Simulation summary

crystal & symmetry & case & method & remark & relative total energy (P3m1 phase taken as zero) [meV per atom] \\
\hline
2H-carborundum & P6$_{3}$mc & initialized in the wurtzite phase & non-SCC DFTB (tight binding) & doubtful: it includes the strain energy of another functional's geometry & -722.8 \\